AgCo2Al3 (P4/mmm) by PBEsol+DMFT => maximum PM-phase persistent d-shell moment 0.213 μB, maximum instantaneous local moment of a d shell 1.318 μB, quasiparticle mass renormalisation 1.388
TaV₂MoC₄ (R3m) by PBEsol+DMFT => maximum PM-phase persistent d-shell moment 0.120 μB, maximum instantaneous local moment of a d shell 1.750 μB, quasiparticle mass renormalisation 1.148